Simulation summary

Crystal & Space group & System & Theory & Remark & Surface energy [J/m²] \\
\hline
Ir5Co4 & I4/mmm & (100) surface, 7.8 Å film & HSE06 & not the ground state; doubtful: it includes the strain energy of another functional's geometry & 2.44 \\